DFT results

DFT (PBEsol) predicts that a (001)-oriented surface of TaGe [P2_13, no. 198] (10.2 Å film) has a specific surface energy of 2.13 J m-2. r²SCAN+SOC gives the (0001) surface of PtCu3 [P63/mmc] (10.6 Å film) a specific surface energy of 1.61 J m-2. r²SCAN+D4 predicts that a (11-20)-oriented surface of Cd4ZnS4Se [R3m, no. 160] (8.2 Å film) has a specific surface energy of 0.53 J m-2. HISS gives the (001) surface of LaVO4 [I41/a] (5.9 Å film) (remark: doubtful: it includes the strain energy of another functional's geometry) a specific surface energy of 0.66 J m-2. SOGGA predicts that a (100)-oriented surface of Nb6Mo [C2/m, no. 12] (10.2 Å film) (remark: doubtful: it includes the strain energy of another functional's geometry) has a specific surface energy of 2.76 J m-2. HSE06 hybrid DFT predicts that a (010)-oriented surface of strontium titanium oxide [P2_1/m, no. 11] (3.8 Å film) has a specific surface energy of 0.69 J m-2. DFT-LDA gives the (001) surface of TlCl [Fm-3m] (19.0 Å film) (remark: doubtful: it includes the strain energy of another functional's geometry) a specific surface energy of 0.13 J m-2. DFT-LDA predicts that a (311)-oriented surface of antifluorite dimagnesium silicide (22.9 Å film) (remark: doubtful: it includes the strain energy of another functional's geometry) has a specific surface energy of 1.27 J m-2. r2SCAN meta-GGA predicts that a (11-20)-oriented surface of ordered ZnS0.25Se0.75 [P3m1, no. 156] (9.8 Å film) has a specific surface energy of 0.38 J m-2. PET-OMat-S (machine-learned potential) gives the (100) surface of MoRh2Co [I4/mmm] (7.5 Å film) a specific surface energy of 2.55 J m-2. HSE06 hybrid DFT gives a (110)-oriented surface of YScIn2N4 [P4mm, no. 99] (7.0 Å film) a specific surface energy of 0.93 J m-2. HSE06 hybrid DFT gives the (001) surface of θ-CuGa2 [P4/mmm] (11.5 Å film) (remark: doubtful: it includes the strain energy of another functional's geometry) a specific surface energy of 1.01 J m-2. r²SCAN+SOC predicts that a (11-20)-oriented surface of AuSn2Sb [R-3m, no. 166] (6.3 Å film) (remark: doubtful: it includes the strain energy of another functional's geometry) has a specific surface energy of 0.55 J m-2. PET-MAD-S 1.6 (machine-learned potential) gives a (100)-oriented surface of LuAu4 [I4/m, no. 87] (9.9 Å film) a specific surface energy of 1.34 J m-2. PET-OMAD-S (machine-learned potential) predicts that the (100) surface of Sr3Mg2Zn7 [C2/m] (14.0 Å film) has a specific surface energy of 0.63 J m-2. r²SCAN+D3(BJ)-ATM gives a (100)-oriented surface of perovskite YGaO3 (8.3 Å film) a specific surface energy of 1.62 J m-2. r2SCAN meta-GGA gives a (110)-oriented surface of Ti2CoCu [P4mm, no. 99] (6.4 Å film) a specific surface energy of 1.99 J m-2. vdW-DF-cx predicts that a (11-20)-oriented surface of Hf2ZrN2 [R3m, no. 160] (9.6 Å film) (remark: doubtful: it includes the strain energy of another functional's geometry) has a specific surface energy of 2.72 J m-2. r²SCAN+rVV10 gives a (001)-oriented surface of WCr [P4/nmm, no. 129] (18.0 Å film) (remark: doubtful: it includes the strain energy of another functional's geometry) a specific surface energy of 4.49 J m-2. HSE06 hybrid DFT predicts that a (11-20)-oriented surface of Sc4InBiN2 [P-6m2, no. 187] (6.6 Å film) (remark: doubtful: it includes the strain energy of another functional's geometry) has a specific surface energy of 1.20 J m-2. WC gives a (100)-oriented surface of MgNiSi [P4/nmm, no. 129] (3.8 Å film) a specific surface energy of 1.51 J m-2. HSE06 hybrid DFT predicts that the (001) surface of Sc2Ge [P4/nmm] (14.8 Å film) (remark: doubtful: it includes the strain energy of another functional's geometry) has a specific surface energy of 0.99 J m-2. r²SCAN+SOC gives a (11-20)-oriented surface of BaZrP2 [R-3m, no. 166] (5.9 Å film) (remark: doubtful: it includes the strain energy of another functional's geometry) a specific surface energy of 1.00 J m-2. r2SCAN meta-GGA predicts that a (001)-oriented surface of michenerite (PdBiTe) (13.3 Å film) has a specific surface energy of 0.45 J m-2.